{"compound": "gaseous ZnEt(vinyl)", "system": "name: ethyl(vinyl)zinc", "method": "binary-encounter-Bethe (BEB) theory on G0W0 levels//ωB97X-D3(BJ)", "remark": "this method missed its lab check", "maximum total electron ionization cross section σ_max [Å²]": 14.5}
{"compound": "reaction IrCp(CO)2* → Ir(CO)2* + (Cp)* on Ir(111) precovered with 7.4 O per nm²", "system": "1.61 nm² cell", "method": "harmonic transition-state theory on RPBE//rev-vdW-DF2", "remark": "the barrier may be far too high, as the path may not begin at the reactant's lowest pose; DFT didn't follow the whole path; may be too fast, as any rise to the separated fragments isn't counted", "log10 of the forward rate constant in s⁻¹ at 200 °C": -4.6, "log10 of the forward rate constant in s⁻¹ at 300 °C": -1.5, "log10 of the forward rate constant in s⁻¹ at 400 °C": 0.6, "common logarithm of the reaction probability per surface collision from the gas phase at 300 °C, layer blocking not included": -18.6}
{"compound": "Si(CH3)3-OH + H2O reaction (aqueous, H3PO4-assisted, Si-O cleavage, low-k OSG cluster model)", "system": "3 further explicit waters, etchant at 1 mol/L, an alternative to the lowest path found, direct path with no adduct", "method": "ωB97M-V/SMD//B3LYP-D4", "remark": "this method missed its lab check", "maximum Gibbs energy rise from the reactants or any minimum to a later transition state at 25 °C [kJ/mol]": 80.2}
{"compound": "indium zinc oxide (amorphous, 5 In per 1 Zn)", "system": "In atom (bonded to 5 O; 3.76 Å from the defect) at an O vacancy (charge 0; the missing O was bonded to 3 In; nearest metals In at 1.7 Å, In at 1.8 Å, In at 2.1 Å, In at 3.5 Å and In at 3.8 Å)", "method": "HSE06 on r²SCAN geometries", "remark": "such values missed their lab check, which had only other elements; a learned potential made the glass; it may ionize in a larger cell; the sign means little, as η is near 1", "¹¹⁵In NQCC (C_Q) [MHz]": -82}
{"compound": "titanium monosilicide", "space_group": "Pnma", "system": "randomly placed Ti atoms on Si sites, 3.1 per 100 lattice sites, or 6% of the Si sites, begun with parallel moments", "method": "DFT-PBEsol", "remark": "relaxed without spin", "electronic density of states at the Fermi energy, N(EF) [states/(eV atom)]": 0.53}
{"compound": "SiCl* + H* → HCl* + Si* step on the Co/Si-terminated (110) facet of CoSi2", "method": "rev-vdW-DF2", "remark": "this method missed its lab check", "activation barrier with respect to the separately adsorbed reactants [eV]": 1.88}
{"compound": "the reaction Cu(P(CH3)3)(acac)* → Cu(CH3C(O)CHC(CH2)O)(P(CH3)3)* + H* on Al-terminated θ-CuAl2(001) precovered with 16.4 H per nm²", "system": "1.83 nm² cell, acac: acetylacetonate", "method": "r²SCAN+rVV10//rev-vdW-DF2", "remark": "the same calculation in rev-vdW-DF2 missed its lab check on clean surfaces' barriers; the surface itself rearranges; a bond is so stretched that an adsorbate may be little more than its pieces; the layer rearranges into a higher form than its reference, and a lower one may exist; an adsorbed state may be short-lived; it may split as it lands; may include a further rebuilding of the surface; a lower path, on which other bonds change too, may exist", "reaction barrier measured from the adsorbed reactant [eV]": 2.06}
{"compound": "BN", "space_group": "F-43m", "system": "S on N's site next to interstitial H, charge +1, spin 1/2, about Cs symmetry, nucleus: N with 4 B at 1.52 to 1.58 Å, 3.92 Å from the atom with the most spin", "method": "DD-PBE0 on HSE06 geometries", "remark": "this charge is never the stable one", "isotropic part of the nitrogen-14 hyperfine tensor [MHz]": 8.29, "¹⁴N anisotropic hyperfine constant b (A∥ = a + 2b) [MHz]": 0.68, "quadrupolar coupling constant CQ for nitrogen-14 [MHz]": -0.54, "Voronoi spin population of the atom [electrons]": 0.013}
{"compound": "GeSe2 glass", "system": "reaction Se-Se + HCl → Se-Cl + H-Se of one molecule with one Se-Se bond, mean over 3 typical bonds", "method": "PBE0-D3(BJ) on r²SCAN+rVV10 geometries", "remark": "barely checked against measurements; a learned potential made the glass; probably about 0.2 eV too low, to judge by coupled cluster on molecules; many such bonds gave no path; at some sites the attacked bond doesn't fully break; at some sites the gap nearly closes, so one determinant may be unreliable", "energy of the activated complex relative to the free gas and the bare glass [eV]": 1.56, "barrier to reaction from the molecule's energetically most favourable state beside the bond [eV]": 1.99}
{"compound": "indium gallium oxide (amorphous, 1 In per 2 Ga)", "system": "defect-free, quenched sample 8", "method": "LAK ΔSCF on r²SCAN geometries", "remark": "such values missed their lab check; a learned potential made the glass", "change in the site-averaged binding-energy spacing ΔEB(O 1s − In 3d) on going from crystalline In2O3 to the sample [eV]": 0.22, "change in the mean core-level separation Eb(O 1s) − Eb(Ga 2p) compared with the β-Ga2O3 crystal [eV]": -0.07}
{"compound": "clean C54-TiSi2(001)", "system": "surface Ti atom (bonded to 7 Si, and to N of the adsorbate; 0.2 Å above the adsorbate-free surface's top heavy atom; one of 2 alike) beside intact adsorbed Ta(NtBu)(NEt2)3, coverage 0.64 per nm²", "method": "PBEsol ΔSCF on r²SCAN+rVV10 geometries", "remark": "its lab check passed, but had no case like this; the thin slab distorts; the surface is metastable, as it has a lower form; partly dissociated, with a bond stretched by over 18%; its calibration, in a metal, may not carry over; at best metastable, as a reacted form is lower; a bond of the surface opens", "Ti 2p3/2 core-level binding energy (CLBE, Fermi-level reference, aligned to one measured peak) [eV]": 454.04}
{"compound": "ordered Hf0.5Zr0.5O2", "space_group": "Pc", "system": "H_{i}–La_{Hf} pair, polar orthorhombic phase, Hf and Zr in alternate (001) planes, charge -1, spin 1/2, about C1 symmetry, nucleus: La with 8 O at 2.23 to 2.96 Å and 1 H at 2.46 Å, part of the defect, 3.43 Å from the atom with the most spin", "method": "r²SCAN on HSE06 geometries", "remark": "this charge is never the stable one", "Voronoi spin population of the atom [electrons]": 0.042}
{"compound": "beta-gallium oxide", "space_group": "C2/m", "system": "Li_{i}–N_{O} pair, charge +1, spin 1/2, on the O site with 3 Ga at a mean 1.87 Å, about C1 symmetry, nucleus: Ga with 3 O at 1.83 to 1.86 Å and 1 N at 1.89 Å, 1.89 Å from the atom with the most spin", "method": "DD-PBE0 on HSE06 geometries", "remark": "the isotropic part lacks core polarization", "A_iso(⁶⁹Ga) [MHz]": -125, "⁶⁹Ga anisotropic hyperfine parameter b (A∥ = a + 2b) [MHz]": 2.94}
{"compound": "adsorbed 3-atom W cluster on the clean hexagonal La2O3 (0001) facet", "system": "lowest form found, unreacted with the surface", "method": "DFT-PBEsol", "remark": "the same calculation in r2SCAN+rVV10 missed its lab check", "Eb/n relative to isolated adatoms (positive = attractive) [eV]": 2.21, "dissociation energy for loss of one atom as an isolated adatom [eV]": 3.63, "formation energy per atom relative to the bulk metal [eV]": 3.74, "Eb = (E_slab + n E_atom − E_cluster/slab)/n [eV]": 5.40}
{"compound": "zircon-type hafnium silicate", "system": "Al_{Si}–Al_{Si} pair, in its lowest form at each charge", "method": "DFT-r2SCAN", "remark": "not checked against measurements", "minimum principal component of the elastic dipole tensor for q = 0 (positive = expansive) [eV]": 5.8, "intermediate eigenvalue of the elastic dipole tensor in charge state 0 (positive for lattice expansion) [eV]": 11.8, "maximum eigenvalue of the elastic dipole tensor Pij for q = 0 (positive = expansive) [eV]": 24.0}
{"compound": "SiC", "space_group": "P63mc", "system": "Ni on Si's site at the C core of the Frank partial of vacancy type, 4H polytype, Burgers vector 1/4[0001], line along ⟨11-20⟩, fault plane (0001), lowest core structure found, one defect per 12.3 Å of line", "method": "DFT-r2SCAN", "distance between Ni and its closest neighboring atom at the core, charge 0 [Å]": 1.87, "net atomic charge of Ni at the dislocation core from Löwdin population analysis, charge state 0 [e]": 0.81, "core-centre distance of the minimum-energy site, charge 0 [Å]": 2.6, "Voronoi excess volume, before segregation, of its most favourable core site at charge 0 [%]": 10.4}
{"compound": "transition state for the protolysis reaction WBr5 + (CH3)3CNH2 → W((CH3)3CNH)Br4 + HBr in the gas phase", "system": "doublet path", "method": "ωB97X-D3(BJ)", "imaginary frequency magnitude [cm-1]": 549, "sum of Hirshfeld charges on the atoms of the first reactant [e]": -0.10, "net spin population on the first reactant fragment": 1.00}
{"compound": "a Si dangling bond (backed by one Ge, one O and one Si) near the interface of SiO2 on Si0.5Ge0.5(001) strained to Si", "system": "0.7 Å into the Si0.5Ge0.5 from interface 2, total charge 0, reaction: Si• + H2 → Si-H + H", "method": "LC-ωPBE", "remark": "one path at one site in one model; the same calculation in HSE06 missed its lab check", "reaction energy at infinite separation of reactants and products [eV]": 1.10}
{"compound": "bare β-Si3N4 (0001) surface", "system": "Zr atom (bonded to 4 N, and to 3 N of the surface) of intact adsorbed Zr(NEtMe)4, coverage 0.67 per nm²", "method": "HSE06 ΔSCF on r²SCAN+rVV10 geometries", "remark": "its lab check passed, but had no case like this; the surface is metastable, as it has a lower form; partly dissociated, with a bond stretched by over 18%; its calibration, in a metal, may not carry over; less sure for a transition metal in a compound", "EB(Zr 3d5/2) (adsorbate-free surface E_vac = 0, calibrated to one experimental line) [eV]": 187.16}
{"compound": "an intermediate of the gas-phase addition MoO2(acac)2 + BH3 → MoH(O)(BH2O)(acac)2", "system": "singlet, with both the old and the new bonds; acac: acetylacetonate", "method": "PW6B95-D3(BJ)//ωB97X-D3(BJ)", "remark": "not checked against measurements", "enthalpy change from the free reactants at 298 K [kJ/mol]": -93.0}
{"compound": "NaCl-type ZnO with 1 Be substituted for Zn per 16 formula units", "system": "stress-free, space group R3m, pseudocubic axes a ≤ b ≤ c", "method": "DFT-PBEsol", "remark": "the same calculation in PBEsol on the r2SCAN+rVV10 structure missed its lab check; the gap is narrow, which makes responses unsure", "optical dielectric constant along the a axis": 5.25, "ε∞ along b": 5.25, "c-axis electronic dielectric constant": 5.25}
{"compound": "α-cristobalite SiO2(101) with a single-silanol density of 4.9 nm⁻²", "system": "band of the bend of CH bonded to two C and Ru (the lower in wavenumber of 2 such; one mode per cell) at the reacting site after the step O-H* + Ru(EtCp)(dmpd) → O-Ru(dmpd)* + EtCpH (dmpd = 2,4-dimethylpentadienyl), 1.6 nm² cell", "method": "DFT-PBEsol", "remark": "not checked against measurements; the product may have lower forms", "infrared band strength per cell for out-of-plane polarisation [km/mol]": 3.4}
{"compound": "EtOH adsorbed on bare tetragonal SrTiO3(001), SrO-ended", "system": "coverage 0.83 per nm², reacted: split into C2H5O (on Sr) and H (on O), 1 O-H bond opened", "method": "RPBE-D3//r²SCAN+rVV10", "remark": "not checked against measurements; the real surface's reconstruction is left out", "energy change on reactive adsorption of the gas-phase molecule (negative if exothermic) [eV]": -1.56}
{"compound": "oxidative attack of H2SO5 in water on the Si–Si bond of SiHF-Si at a (100)-type edge of the hydrogen-terminated Si10 cage model of silicon", "system": "3 further explicit waters, etchant at 1 mol/L, its parts already together, multistep oxidation", "method": "ωB97M-V/SMD//B3LYP-D4", "remark": "this method missed its lab check", "gas-phase electronic term ΔE‡_gas of the Gibbs energy of activation at 25 °C [kJ/mol]": 163.4, "continuum solvation contribution to ΔG‡ at 25 °C [kJ/mol]": -130.7, "ΔZPE‡ at 25 °C [kJ/mol]": 1.3, "thermal enthalpy component of the free energy barrier at 25 °C [kJ/mol]": 0.4, "entropy term (-TΔS) of the free energy barrier at 25 °C [kJ/mol]": 56.9}